Computed values

With r2SCAN ΔSCF, we obtain for an O atom (bonded to 1 Ti at 1.74 Å and 1 Hf at 2.12 Å with an angle of 151°; 1.7 Å from the defect's centre; 1.9 Å into the amorphous HfO2 from the electrode's outer plane) at a Ti vacancy (in the electrode's outer plane) in a stack of amorphous HfO2 between TiN(001) electrodes with 5.2 more O per nm² (remark: atoms' shifts narrowly missed their lab check; one small model of the interface; the stack has a lower, rebuilt form; atoms move off their sites; the oxide's binding energies are probably too high) an O 1s core-electron binding energy (CEBE) from the Fermi level, with one-line calibration to experiment of 529.34 eV.
Calculations on a surface O atom (bonded to Si, and to B of the adsorbate; accepting an H bond from O; 0.7 Å below the adsorbate-free surface's top heavy atom) beside reacted BH3 (split into BH2 (on O) and H (on Si)) on amorphous SiO2 with 4.1 OH per nm² (coverage 0.69 per nm²) with PBEsol ΔSCF on r2SCAN+rVV10 geometries (remark: its lab check passed, but had no case like this; one small patch, and a learned potential made the glass; the surface is metastable, as it has a lower form; other products may be lower) yield an O 1s core ionization energy (relative to the vacuum level of the surface with no adsorbate, calibrated using one experimental peak) of 538.90 eV and an O 1s core-level shift with respect to the substrate line of 0.73 eV.
With PBEsol ΔSCF on r2SCAN+rVV10 geometries, we obtain for an O atom (bonded to C; one of 2 alike) of intact adsorbed CoCp(CO)2 on NiSi(010) (clean surface, Pnma indexing, b = shortest axis) (coverage 0.89 per nm²) (remark: its lab check passed, but had no case like this; the thin slab distorts; the surface is metastable, as it has a lower form; partly dissociated, with a bond stretched by over 18%; a bond of the surface opens) an O 1s core-level binding energy (CLBE, Fermi-level reference, aligned to one measured peak) of 531.48 eV.
Calculations on an O atom (bonded to C, and to Al of the surface; one of 2 alike) of intact adsorbed CoCp(CO)2 on clean α-Al2O3(0001) (coverage 0.73 per nm²) with PBEsol ΔSCF on r2SCAN+rVV10 geometries (remark: its lab check passed, but had no case like this; less sure, as electrons probably drifted into a level that the hole pulls down) yield an O 1s core ionization energy (relative to the vacuum level of the surface with no adsorbate, calibrated using one experimental peak) of 539.84 eV and an O 1s core-level shift with respect to the substrate line of 4.37 eV.
Calculations on a surface O atom (bonded to Ga, In and Zn; 2.5 Å below the adsorbate-free surface's top heavy atom) beside reacted ZnEt2 (split into C2H5Zn (on O) and C2H5 (on In)) on pristine am-InGaZnO4 surface (coverage 0.86 per nm²) with r2SCAN ΔSCF on r2SCAN+rVV10 geometries (remark: its lab check passed, but had no case like this; one small patch, and a learned potential made the glass; other products may be lower) yield an O 1s core ionization energy (relative to the vacuum level of the surface with no adsorbate, calibrated using one experimental peak) of 536.04 eV, an O 1s core-level shift with respect to the substrate line of 0.00 eV, an O 1s core-level shift excluding final-state screening, relative to the same line of the substrate of 0.20 eV and an O 1s final-state shift vs. the substrate line of -0.20 eV.
Calculations on an O atom (in C5O5W; bonded to C; one of 2 alike) of the adsorbed product of the step W(CO)6 → W(CO)5* + CO* on Mo(110) (clean surface) (coverage 0.89 per nm²) with r2SCAN ΔSCF on r2SCAN+rVV10 geometries (remark: its lab check passed, but had no case like this; the product may have lower forms) yield an O 1s core-level binding energy (CLBE, Fermi-level reference, aligned to one measured peak) of 532.44 eV.
With r2SCAN ΔSCF, we obtain for an O atom (bonded to 3 Hf at 2.07 to 2.23 Å; 5.0 Å into the amorphous HfO2 from the electrode's outer plane) in a stack of amorphous HfO2 sandwiched between W(110) electrodes with 6.2 additional O atoms/nm² (remark: atoms' shifts narrowly missed their lab check; one small model of the interface; the stack has a lower, rebuilt form; the oxide's binding energies are probably too high) an O 1s core-electron binding energy (CEBE) from the Fermi level, with one-line calibration to experiment of 531.01 eV.
With PBEsol ΔSCF on r2SCAN+rVV10 geometries, we obtain for a surface O atom (bonded to 2 Zn, and to Hf of the adsorbate; 0.1 Å below the adsorbate-free surface's top heavy atom) beside the adsorbed product of the step HfCl3* → HfCl2* + Cl* (earlier: HfCl4 dissociates at its bond to Cl) on bare wurtzite ZnO(10-10) (coverage 0.75 per nm²) (remark: its lab check passed, but had no case like this; the product may have lower forms) an O 1s core ionization energy (relative to the vacuum level of the surface with no adsorbate, calibrated using one experimental peak) of 535.76 eV and an O 1s core-level shift with respect to the substrate line of 0.14 eV.